| Compound | Method | d(Sc-Cl), centre to ligand [angstrom] | d(Sc-N), centre to ligand [angstrom] | IAO charge on the central Sc [e] | Bader charge of the central Sc atom [e] |
|---|---|---|---|---|---|
| gaseous ScCl2(NHMe) | PBE0-D3(BJ) | 2.306 | 1.935 | 1.33 | 1.99 |